Simulation summary

Within r2SCAN+rVV10 on rescaled r2SCAN geometries, the He_i defect in cubic Mo3Al [Pm-3n, No. 223] (p(He) = 1 bar, compound formation neglected) (remark: not checked against measurements) is found to have a common logarithm of the equilibrium He-to-host atom ratio in solid solution at 100 °C of -75.4, a common logarithm of the equilibrium He-to-host atom ratio in solid solution at 400 °C of -44.5 and a common logarithm of the equilibrium He-to-host atom ratio in solid solution at 800 °C of -30.1.
Within r2SCAN+rVV10 on rescaled r2SCAN geometries, interstitial He in RuSi [Pm-3m] (under 1 bar of He, if no compound forms) (remark: not checked against measurements) is found to have a common logarithm of the equilibrium He-to-host atom ratio in solid solution at 100 °C of -89.6, a common logarithm of the equilibrium He-to-host atom ratio in solid solution at 400 °C of -52.3 and a common logarithm of the equilibrium He-to-host atom ratio in solid solution at 800 °C of -35.0.
The He_i defect in tetragonal NbAl3 [I4/mmm, No. 139] (p(He) = 1 bar, compound formation neglected) was studied in PBEsol on rescaled r2SCAN geometries (remark: not checked against measurements), where its common logarithm of the equilibrium He-to-host atom ratio in solid solution at 100 °C equals -56.0, its common logarithm of the equilibrium He-to-host atom ratio in solid solution at 400 °C equals -34.0 and its common logarithm of the equilibrium He-to-host atom ratio in solid solution at 800 °C equals -23.8.
Within RPBE on rescaled r2SCAN geometries, the He_i defect in trigonal Ni2Al3 [P-3m1, No. 164] (p(He) = 1 bar, compound formation neglected) (remark: not checked against measurements) is found to have a common logarithm of the equilibrium He-to-host atom ratio in solid solution at 100 °C of -30.4, a common logarithm of the equilibrium He-to-host atom ratio in solid solution at 400 °C of -19.9 and a common logarithm of the equilibrium He-to-host atom ratio in solid solution at 800 °C of -15.1.